{"formula": "ordered GeS1.4Se0.6", "sg": "P3m1, #156", "case": "substitutional Sb impurity at the Se site (site 2 of 3), 1 in 12", "xc": "DFT (LDA)", "density of states within about 0.4 eV of the Fermi level [states/eV per atom]": 0.163}